Computed values

a (112̄0)-oriented RhCo surface (#187) (6.5 Å thin film) was studied in GGA-PBEsol, where its mean distance to the nearest neighbour equals 2.447 Å, its distance between the film's outermost nuclei equals 5.188 Å and its shortest distance between two atoms equals 2.365 Å. The (111) surface of vacancy-ordered double perovskite Cs2SnCl6 (Fm-3m) (11.9 Å film) was studied in PBE+D3, where its electron affinity equals 4.19 eV. Bi₄AsSe₄Br (#12) was studied in PET-OMat-S+D3(BJ) (machine-learned potential), where its formation energy equals -0.31 eV per atom. A 2D sheet of W₂S₃Se (#10) (1 ML) was studied in HSE06 (remark: doubtful), where its electron affinity equals 3.33 eV. A neutral V_{Si} center in ZrSiO (#129) (24-atom cell, chemical potentials of the pure elements) was studied in GGA-PBE (remark: doubtful: it includes the strain energy of another functional's geometry), where its formation energy equals 0.90 eV. Within HSE06, In₃GaTe₄ (#121) is found to have a computed band gap of 0.00 eV. a (100)-oriented Co₂Cu surface (#139) (6.4 Å thin film) was studied in SevenNet-l3i5 (machine-learned potential), where its surface energy equals 2.53 J/m². Sn₃GeF₈ (#5) was studied in r2SCAN+rVV10, where its volume equals 16.6 Å³ per atom. A 2D sheet of SnCuO₂ (#99) (3-layer) was studied in rVV10 (remark: doubtful), where its cleavage energy equals 0.43 J/m². Within r²SCAN, a (010)-oriented NiCu₄Al₅ surface (#8) (6.1 Å thin film) is found to have a work function of 4.77 eV. a (100)-oriented ε-Ag₃Sn surface (4.9 Å thin film) was studied in GGA-PBE, where its surface energy equals 0.59 J/m². Within GGA-PBEsol, NaMo₃Se₃ (#176) is found to have a formation energy of -0.65 eV per atom. MoWTe₄ (#12) was studied in r2SCAN+rVV10, where its formation energy equals -0.20 eV per atom. A neutral V_{Hf} center in HfTiN₂ (#123) (32-atom cell, chemical potentials of the pure elements) was studied in PET-OMat-S (machine-learned potential), where its formation energy equals 3.11 eV. Within HSE06, Cd₄HgTe₂Se₃ (#8) is found to have a computed band gap of 0.98 eV. WVS4 (C2/m) was studied in r2SCAN+D3(BJ)-ATM, where its density of states within about 0.4 eV of the Fermi level equals 0.409 states/eV per atom.